Calculated properties

- Zr3AlC (Pm-3m), +0.5% biaxial strain in the (001) plane: PET-OMat-S (machine-learned potential) strain-induced change in total energy 0.751 meV per atom, mean in-plane stress σ_∥ (positive = tensile) 1.310 GPa